First-principles data

With DFT (r2SCAN), we obtain for a Ga atom (neighbours O at 1.86, 1.88, 1.91, 1.96 and 2.04 Å; nearest metal In at 2.99 Å; 1.99 Å from the defect) at an O vacancy (charge +2; the missing O was bonded to 2 In and 1 Ga; nearest metals Ga at 2.0 Å, In at 2.0 Å, In at 2.5 Å, In at 3.4 Å and In at 3.4 Å) in a-InGaO (In:Ga = 2:1) (remark: such values missed their lab check; a learned potential made the glass) a ⁷¹Ga NMR quadrupolar coupling parameter C_Q of -16.2 MHz and a quadrupolar asymmetry of 0.55.